At the rev-vdW-DF2//r²SCAN+rVV10 level, the reaction 1/2 I2(g) → I(surface) on bare buckled-dimer Ge(100), p(2×2) cell, following iodine adsorption to 6.3 × 10¹⁴ cm⁻² (surface unit cell of 1.28 nm²) (remark: r2SCAN+rVV10 missed its lab check on metals) shows an average reaction energy from zero to this coverage of -1.37 eV and a coverage-averaged reaction energy, 4.7 nm⁻² → this coverage of -1.20 eV.